rhombohedral Po2 Rb1 Sc1 (R-3m, No. 166) by r2SCAN with spin–orbit coupling → magnitude of the valence-band spin splitting 0.00 meV, k-linear spin-splitting coefficient of the valence band 0.00 eV Å, conduction-band spin splitting Δ_c 0.00 meV, spin-splitting coefficient α_CB 0.00 eV Å
trigonal Ba1 Cu2 S2 (P-3m1, No. 164) by r2SCAN with spin–orbit coupling → magnitude of the valence-band spin splitting 0.00 meV, k-linear spin-splitting coefficient of the valence band 0.00 eV Å, conduction-band spin splitting Δ_c 0.00 meV, spin-splitting coefficient α_CB 0.00 eV Å
MgGeSe2 (P-3m1) by r2SCAN with spin–orbit coupling → magnitude of the valence-band spin splitting 0.00 meV, k-linear spin-splitting coefficient of the valence band 0.00 eV Å, conduction-band spin splitting Δ_c 0.00 meV, spin-splitting coefficient α_CB 0.00 eV Å
monoclinic Ag2 Ba1 S2 Si1 Te2 (C2, No. 5) by r2SCAN with spin–orbit coupling → magnitude of the valence-band spin splitting 0.00 meV, k-linear spin-splitting coefficient of the valence band 0.08 eV Å, conduction-band spin splitting Δ_c 5 meV, spin-splitting coefficient α_CB 0.19 eV Å